DFT results

1. CaSi [P63/mmc]: PBE DOS near E_F (about ±0.2 eV) 0.360 states/eV per atom, mean carrier speed at the Fermi energy 9.167 10⁵ m/s, ΔE relative to Cmcm 492.5 meV/atom
2. Li2RhIn [F-43m], at 5 GPa: LDA DOS near E_F (about ±0.2 eV) 0.328 states/eV per atom, mean carrier speed at the Fermi energy 7.983 10⁵ m/s
3. CoNiAl2 [Pmn21]: PBE DOS near E_F (about ±0.2 eV) 0.656 states/eV per atom
4. Zr5Al2C3 [R-3m]: r²SCAN DOS near E_F (about ±0.2 eV) 0.277 states/eV per atom
5. TiCo [Pm-3m], (001) biaxial strain, ε_∥ = +1.5%, ε_⊥ = 0: r²SCAN DOS near E_F (about ±0.2 eV) 0.595 states/eV per atom, mean carrier speed at the Fermi energy 4.109 10⁵ m/s, spin polarization around the Fermi energy 64.20 %, largest atomic spin magnetic moment 1.424 μ_B, strain energy per atom 6.007 meV/atom, average in-plane normal stress (+ tensile, − compressive) 5.253 GPa
6. AlB2-type YB2 [P6/mmm], -3% [11-20] uniaxial strain: r²SCAN DOS near E_F (about ±0.2 eV) 0.294 states/eV per atom, mean carrier speed at the Fermi energy 6.532 10⁵ m/s, strain energy per atom 13.02 meV/atom, uniaxial normal stress (compression negative) -11.52 GPa
7. NiMn [R-3m]: PBE DOS near E_F (about ±0.2 eV) 1.591 states/eV per atom, mean carrier speed at the Fermi energy 2.880 10⁵ m/s
8. ZrVSi2 [Pmc21], on the lattice of ZrTiSi2: PBE DOS near E_F (about ±0.2 eV) 0.686 states/eV per atom
9. CuGeSeTe [P4/mmm]: WC DOS near E_F (about ±0.2 eV) 0.478 states/eV per atom, mean carrier speed at the Fermi energy 6.080 10⁵ m/s
10. Zr2NiZnAl2 [C2/m], -2% biaxial strain parallel to (001): PBE DOS near E_F (about ±0.2 eV) 0.669 states/eV per atom, strain energy per atom 8.857 meV/atom, average in-plane normal stress (+ tensile, − compressive) -4.569 GPa
11. PbAl4 [R-3m]: PBE DOS near E_F (about ±0.2 eV) 0.433 states/eV per atom
12. Sn2GeC [P-4m2], +2% biaxial strain in the (001) plane, other dimensions held: revPBE DOS near E_F (about ±0.2 eV) 0.120 states/eV per atom
13. Cr3Fe3Ni2C2 [P-4m2], +1.6% [110] uniaxial strain: LDA DOS near E_F (about ±0.2 eV) 1.290 states/eV per atom, spin polarization around the Fermi energy -17.73 %, largest atomic spin magnetic moment 1.509 μ_B
14. MnFeNi2 [C2/m], +2% uniaxial strain along [100], other dimensions held: PBE (remark: not the ground state) DOS near E_F (about ±0.2 eV) 1.471 states/eV per atom, mean carrier speed at the Fermi energy 2.243 10⁵ m/s, spin polarization around the Fermi energy 1.37 %, largest atomic spin magnetic moment 2.185 μ_B, strain energy per atom 4.035 meV/atom, uniaxial normal stress (compression negative) 6.249 GPa
15. PdNb2S6, freestanding sheet, in-plane ε_xx = ε_yy = +1%: rev-vdW-DF2 DOS near E_F (about ±0.2 eV) 0.162 states/eV per atom, strain energy per atom 2.265 meV/atom, mean in-plane 2D stress (positive = tensile) 1.087 N/m
16. NbMoSe4 [P-6m2], -1.5% biaxial strain in the (0001) plane: rev-vdW-DF2 DOS near E_F (about ±0.2 eV) 0.465 states/eV per atom, strain energy per atom 6.450 meV/atom, average in-plane normal stress (+ tensile, − compressive) -3.094 GPa
17. Ca2CuNiO6 [P4/mmm]: PBEsol DOS near E_F (about ±0.2 eV) 0.875 states/eV per atom, spin polarization around the Fermi energy -54.26 %
18. WGePt [I4mm], on the lattice of WGeSi: PBE DOS near E_F (about ±0.2 eV) 0.804 states/eV per atom, mean carrier speed at the Fermi energy 4.380 10⁵ m/s
19. TiMo [Cmmm]: PBE DOS near E_F (about ±0.2 eV) 1.225 states/eV per atom, mean carrier speed at the Fermi energy 4.356 10⁵ m/s
20. Ga2SeTe2, freestanding sheet, using the Sc2SeTe2 cell parameters: PBEsol DOS near E_F (about ±0.2 eV) 0.451 states/eV per atom
21. Nb3Mo3C4 [P4mm], +1.6% biaxial strain in the (001) plane, other dimensions held: PBEsol DOS near E_F (about ±0.2 eV) 0.475 states/eV per atom, strain energy per atom 12.67 meV/atom, average in-plane normal stress (+ tensile, − compressive) 10.38 GPa
22. Ge2Si [I4/mmm]: r²SCAN (remark: doubtful: it relaxed to a cell whose proportions differ from the given one's by over 8%) DOS near E_F (about ±0.2 eV) 0.432 states/eV per atom, mean carrier speed at the Fermi energy 10.79 10⁵ m/s, ΔE relative to Pmn21 611.2 meV/atom
23. MoTaTe4 [P-6m2], -2% biaxial strain parallel to (0001): PBEsol DOS near E_F (about ±0.2 eV) 0.640 states/eV per atom
24. WMo3Ru4 [P-6m2]: LDA DOS near E_F (about ±0.2 eV) 0.903 states/eV per atom
25. rocksalt ZrN [Fm-3m], +3% biaxial strain parallel to (001): RPBE DOS near E_F (about ±0.2 eV) 0.360 states/eV per atom, mean carrier speed at the Fermi energy 9.400 10⁵ m/s, strain energy per atom 34.87 meV/atom, average in-plane normal stress (+ tensile, − compressive) 14.03 GPa
26. CaZn2 [Imma], at 1 GPa: PBEsol DOS near E_F (about ±0.2 eV) 0.517 states/eV per atom, melting temperature 1024 K [experimental value: CaZn2 (Imma) at ambient pressure: melting point 690 °C, or 963 K]
27. VReS2Se2 [P-6m2]: r²SCAN (remark: doubtful: the cells may be in different spin or electronic states, so their differences needn't come from the stated change) DOS near E_F (about ±0.2 eV) 0.437 states/eV per atom, spin polarization around the Fermi energy -5.90 %
28. Ag3Cu3Pb2 [Pmm2], using the Ag3Cu3Sn2 cell parameters: LDA DOS near E_F (about ±0.2 eV) 0.246 states/eV per atom
29. Cr3Nb3C4 [P-3m1], at 5 GPa: PBE DOS near E_F (about ±0.2 eV) 0.936 states/eV per atom
30. NiAs-type SnCu [P63/mmc], +1% uniaxial strain along [0001]: LDA DOS near E_F (about ±0.2 eV) 0.325 states/eV per atom, mean carrier speed at the Fermi energy 11.14 10⁵ m/s, strain energy per atom 1.028 meV/atom, uniaxial normal stress (compression negative) 1.554 GPa
31. Cu [Fm-3m]: PBEsol DOS near E_F (about ±0.2 eV) 0.297 states/eV per atom, mean carrier speed at the Fermi energy 10.96 10⁵ m/s, Voigt–Reuss–Hill shear modulus 58.65 GPa, E_Hill 157.3 GPa, C11 204.8 GPa, C12 145.0 GPa [experimental value: shear modulus 48 GPa (bulk), Young's modulus 125 GPa (fcc), C11 168.4 GPa (cubic, single crystal, 298 K), C12 122 GPa (fcc)]
32. Mn2ZnS3 [Immm]: LDA (remark: not the ground state) DOS near E_F (about ±0.2 eV) 0.596 states/eV per atom, spin polarization around the Fermi energy -26.39 %, largest atomic spin magnetic moment 3.630 μ_B